Simulation summary

formula; system; theory; remark; electric quadrupole interaction constant C_Q(⁶⁷Zn) [MHz]; ηQ
In-Ga-Zn oxide (amorphous, 1:1:2 metal atomic ratio); Zn atom (bonded to 3 O at 1.84 to 2.03 Å), no defects, quench #1; DFT (r2SCAN); "such values missed their lab check; a learned potential made the glass; the sign means little, as η is near 1"; 46.9; 0.99